Simulation summary

According to optB86b-vdW, a 2D sheet of BiSbTe3 [R3m] (2-layer) (remark: doubtful) has a CBM depth below vacuum of 4.5 eV. At the r2SCAN level, the (010) surface plane of Al2GeSiO7 [Cm] (7.8 Å slab) shows a CBM depth below vacuum of 4.2 eV. At the PET-OMAD-S+D3(BJ) (machine-learned potential) level, a 2D sheet of γ-indium sulfide [P-3m1] (2-layer) shows a cleavage energy of 0.5 J/m^2. At the r2SCAN+rVV10 level, a 2D sheet of boron nitride [Fmm2] (3-layer) shows a CBM depth below vacuum of 1.6 eV. In the lab, BN (cubic, F-43m) shows an electron affinity of -0.3 eV. At the PBE level, the (110) surface plane of C11b molybdenum disilicide (6.8 Å slab) shows a mean NN distance of 2.568 angstrom, an extent of the slab's atomic coordinates along the surface normal of 4.531 angstrom and a min. internuclear distance of 2.535 angstrom. According to LDA, ordered Mg0.5Zn0.5Se [P4/mmm] (remark: doubtful: it includes the strain energy of another functional's geometry) has a mixing energy relative to MgSe and ZnSe in the Fm-3m structure of 17.89 meV atom⁻¹. At the PBEsol level, the (11-20) surface plane of Ga2NP [P3m1] (5.3 Å slab) shows a CBM depth below vacuum of 4.5 eV. According to PBEsol, the (110) surface plane of TiGeSi [F222] (6.3 Å slab) has a surface formation energy of 1.9 J/m^2.